Al₂O₃ (amorphous, 7.2 surface F per nm²), reaction [C6H7N]* + MoO2Cl2 → [C6H7N]·MoO2Cl2 at a full inhibitor layer of aniline (bound by aniline → aniline*; 0.9 per nm²), 1.11 nm² cell, gas at 10 Pa; transition-state theory on optB88-vdW//r2SCAN+rVV10 (remark: not checked against measurements; one patch of a glass that a learned potential made; the slab has a lower form; with estimated vibrations); Arrhenius activation energy E_a with the adsorbed state as initial state, T = 400 °C 1.48 eV; log10(k/s⁻¹) from the adsorbed state at 400 °C 2.2; decadic logarithm of the reverse reaction rate constant, k in s⁻¹, at 400 °C 12.7; activation energy from the local Arrhenius slope for gaseous product desorption at 400 °C 1.05 eV; log10 of the desorption rate constant of the gaseous product in s⁻¹ at 400 °C 10.4; log10 of the reactive uptake coefficient at 400 °C -10.5
bare (0001) face of ruthenium, reaction MoCl5 → MoCl4* + Cl* at a full inhibitor layer of trimethoxy(propyl)silane (bound by Si(nPr)(OMe)3 → SiC6H15O3* + ½ H2; 1.9 per nm²), 1.57 nm² cell, gas at 10 Pa; transition-state theory on r2SCAN+rVV10 (remark: not checked against measurements; an unconfirmed saddle; the inhibitors move aside, over an unknown barrier; with estimated vibrations); Arrhenius activation energy E_a with the adsorbed state as initial state, T = 400 °C 0.17 eV; log10 of the frequency factor for reaction of the adsorbed molecule in s⁻¹ at 400 °C 13.2; log10(k/s⁻¹) from the adsorbed state at 400 °C 11.9; decadic logarithm of the reverse reaction rate constant, k in s⁻¹, at 400 °C 11.1; log10(forward TOF / s⁻¹) at 400 °C, without the back reaction 4.1
amorphous Si3N4 with 4.3 NH2 and 4.3 NH per nm², reaction [C5H8O2]H* + RuO4 → [C5H8O2]ORuO2(OH)* at a full inhibitor layer of pivalic acid (bound by tBuCOOH + NH2* → C5H9O2* + NH3; 3.4 per nm²), 1.16 nm² cell, gas at 10 Pa; transition-state theory on r2SCAN+rVV10 (remark: not checked against measurements; an unconfirmed saddle; its edge-sharing tetrahedra may be unusually reactive; its electronic state is in doubt; one patch of a glass that a learned potential made; the slab has a lower form; with estimated vibrations); Arrhenius activation energy E_a with the adsorbed state as initial state, T = 250 °C 1.16 eV; log10 of the frequency factor for reaction of the adsorbed molecule in s⁻¹ at 250 °C 12.1; log10(k/s⁻¹) from the adsorbed state at 250 °C 1.0
bare (110) face of tungsten, reaction MoCl5 → MoCl4* + Cl* at a full inhibitor layer of butyl(dimethylamino)dimethylsilane (bound by SiMe2(nBu)(NMe2) → SiC8H20N* + ½ H2; 2.0 per nm²), less one molecule per cell,, 1.48 nm² cell, gas at 10 Pa; transition-state theory on r2SCAN+rVV10 (remark: not checked against measurements; from a constrained structure, not a true saddle; with estimated vibrations); Arrhenius activation energy E_a with the adsorbed state as initial state, T = 400 °C 0.37 eV; log10 of the frequency factor for reaction of the adsorbed molecule in s⁻¹ at 400 °C 13.2; log10(k/s⁻¹) from the adsorbed state at 400 °C 10.4; log10(forward TOF / s⁻¹) at 400 °C, without the back reaction 4.1
amorphous HfO₂ with 6.7×10¹⁴ OH/cm², reaction O-H* + Hf(NMe2)4 → O-Hf(NMe2)3* + HNMe2 (Hf(NMe2)4 = tetrakis(dimethylamido)hafnium) at a full inhibitor layer of ethanol (bound by EtOH + OH* → C2H5O* + H2O; 5.9 per nm²), less one molecule per cell,, 1.19 nm² cell, gas at 10 Pa; transition-state theory on HSE06-D3(BJ)//r2SCAN+rVV10 (remark: not checked against measurements; an unconfirmed saddle; one patch of a glass that a learned potential made; with estimated vibrations); Arrhenius activation energy E_a with the adsorbed state as initial state, T = 250 °C 1.07 eV; log10(k/s⁻¹) from the adsorbed state at 250 °C -0.4; decadic logarithm of the reverse reaction rate constant, k in s⁻¹, at 250 °C 11.7; log10 of the reactive uptake coefficient at 250 °C -11.5
amorphous SiO₂ with 4.1×10¹⁴ OH/cm², reaction O-H* + HfCp2Cl2 → O-Hf(C5H5)2Cl* + HCl (HfCp2Cl2 = dichlorobis(cyclopentadienyl)hafnium), 1.45 nm² cell, gas at 10 Pa; transition-state theory on rev-vdW-DF2//r2SCAN+rVV10 (remark: this method missed its lab check on sticking probabilities; a lower path may exist; one patch of a glass that a learned potential made; the adsorbed and transition states count from slightly different forms of the surface; the slab has a lower form); Arrhenius activation energy E_a with the adsorbed state as initial state, T = 250 °C 0.85 eV; log10(k/s⁻¹) from the adsorbed state at 250 °C 3.1
bare Cu(111), reaction C11H19O2* + H2 → Hthd + H* at a full inhibitor layer of 2,2,6,6-tetramethyl-3,5-heptanedione (enol) (bound by Hthd → C11H19O2* + ½ H2; 1.3 per nm²), 1.48 nm² cell, gas at 10 Pa; transition-state theory on optB88-vdW//r2SCAN+rVV10 (remark: r2SCAN+rVV10 missed its lab check on layers' densities and losses); Arrhenius activation energy E_a with the adsorbed state as initial state, T = 250 °C 0.33 eV; log10(k/s⁻¹) from the adsorbed state at 250 °C 8.1; decadic logarithm of the reverse reaction rate constant, k in s⁻¹, at 250 °C 2.8; activation energy from the local Arrhenius slope for gaseous product desorption at 250 °C 1.23 eV; log10 of the desorption rate constant of the gaseous product in s⁻¹ at 250 °C 5.2; log10 of the reactive uptake coefficient at 250 °C -6.1
bare (110) face of molybdenum, reaction SiH2(NEt2)2 → SiH(NEt2)2* + H* (SiH2(NEt2)2 = bis(diethylamino)silane) at a full inhibitor layer of aniline (bound by aniline → C6H6N* + ½ H2; 2.6 per nm²), less one molecule per cell,, 1.54 nm² cell, gas at 10 Pa; transition-state theory on optB88-vdW//r2SCAN+rVV10 (remark: not checked against measurements; with estimated vibrations); Arrhenius activation energy E_a with the adsorbed state as initial state, T = 250 °C 0.22 eV; log10(k/s⁻¹) from the adsorbed state at 250 °C 11.0; decadic logarithm of the reverse reaction rate constant, k in s⁻¹, at 250 °C 10.2; log10 of the reactive uptake coefficient at 250 °C 0.0